Simulation summary

* Ba2MgAu6Al [R-3m]: DFT (r2SCAN) mean Bader basin volume (Ba) 28.8 Å³, mean Bader basin volume (Mg) 6.3 Å³, mean Bader basin volume (Au) 30.1 Å³, mean Bader basin volume (Al) 6.4 Å³
* tetragonal CuBa2 [I4/mmm, no. 139]: r²SCAN+rVV10 nearest neighbours (Ba–Cu) 3.35 Å
* orthorhombic IrZr [Pnma, no. 62]: DFT (r2SCAN) states at Fermi level with spin-orbit coupling 0.49 per eV per atom, cohesive energy with spin-orbit coupling 6.93 eV/atom
* YRuPd2Ga4 [R-3m]: DFT (r2SCAN) reflectance (450 nm) 48 %, reflectance (550 nm) 49 %, reflectance (633 nm) 51 %, reflectance (650 nm) 51 %
* hexagonal Hf4AlN2S [P-6m2, no. 187]: DFT (r2SCAN) nearest neighbours (Hf–N) 2.24 Å, nearest neighbours (Hf–S) 2.61 Å, nearest neighbours (Al–Hf) 2.94 Å
* tetragonal BeCd4S5 [I-4, no. 82]: r²SCAN shifted to the HSE06 gap refractive index at 589 nm (across c) 2.43, refractive index at 589 nm (along c) 2.44
* orthorhombic PtRhLaCa [Amm2, no. 38]: DFT (r2SCAN) elastic constant (C11) 108 GPa, elastic constant (C12) 60.6 GPa, elastic constant (C13) 68.0 GPa, elastic constant (C22) 106 GPa, elastic constant (C23) 51.6 GPa, elastic constant (C33) 111 GPa
* orthorhombic GaIrZr [Pnma, no. 62]: DFT (r2SCAN) mean Bader charge (Zr) 1.71 e, mean Bader charge (Ir) -1.91 e, mean Bader charge (Ga) 0.20 e
* orthorhombic Sn2RhMg4 [Cmmm, no. 65]: DFT (r2SCAN) shear modulus 38.0 GPa, Young's modulus 95.8 GPa, Poisson ratio 0.26, density 4.94 g/cm³, hydrostatic bulk modulus 66.0 GPa, universal anisotropy index 0.77
* hexagonal GaInPd2Mg4 [P-6m2, no. 187]: DFT (r2SCAN) mean Bader basin volume (Mg) 7.3 Å³, mean Bader basin volume (Pd) 36.1 Å³, mean Bader basin volume (In) 26.5 Å³, mean Bader basin volume (Ga) 23.7 Å³
* monoclinic Sn2Zn2Eu [P2_1/m, no. 11]: DFT (r2SCAN) density 7.33 g/cm³
* Mg2NiF6 [P42/mnm]: r²SCAN+U gap slope with pressure 5.7 meV/GPa, calculated gap slope with log volume -0.64 eV, calculated least direct gap slope with log volume -0.69 eV, log moment slope with log volume -0.01, hydrostatic bulk modulus 111 GPa
* triclinic C5H12MnN2O9 [P-1, no. 2]: r²SCAN+U+rVV10 hole mass (along a) 8.9 m_e
* tetragonal Sr4GeTe5 [I4, no. 79]: r²SCAN+rVV10 bulk over shear modulus 1.70, longitudinal sound speed 3.60 km/s, transverse sound speed 2.06 km/s, mean sound speed 2.29 km/s, Debye temperature 208 K, minimum lattice thermal conductivity 0.40 W/(m K)
* Mg4NiPtIn2 [P-6m2]: DFT (r2SCAN) states at the Fermi level 0.35 per eV per atom
* rhombohedral NpPm3Cs3S8 [R-3m, no. 166]: r²SCAN+rVV10 mean Bader charge (Cs) 0.81 e, mean Bader charge (Pm) 1.96 e, mean Bader charge (Np) 2.06 e, mean Bader charge (S) -1.29 e